r2SCAN run on reduced-density amorphous InGaZnO4 (ρ = 4.75 g cm⁻³), O atom (of those within 4 Å) whose 1s level changes most at an O vacancy (charge +2) (remark: such values missed their lab check; a learned potential made the glass; some sites aren't minima in HSE06; some sites include a lasting rearrangement of the glass) finished: mean absolute ¹⁷O NQCC (C_Q) of 31 oxygen sites = 4.56 MHz, ¹⁷O C_Q magnitude (min of 31 sites) = 1.59 MHz, maximum magnitude of the ¹⁷O quadrupolar coupling constant C_Q over 31 sites = 6.73 MHz, variability (1 SD) in the magnitude of the ¹⁷O QCC (C_Q) across 31 sites = 1.57 MHz, mean abs(C_Q) of ¹⁷O bonded to 2 Ga and 1 Zn (3 sites) = 4.97 MHz, mean abs(C_Q) of ¹⁷O bonded to 2 In and 1 Ga (4 sites) = 5.12 MHz